Simulation summary

Q: What does r2SCAN+SOC give for monoclinic C8 Nb1 Si2 Ti4 W1 (Pm) (remark: doubtful: it includes the strain energy of another functional's geometry)?
A: The WTi₂SiC₄–NbTi₂SiC₄ mixing energy (Pm endmembers as reference) is -5.463 meV/atom.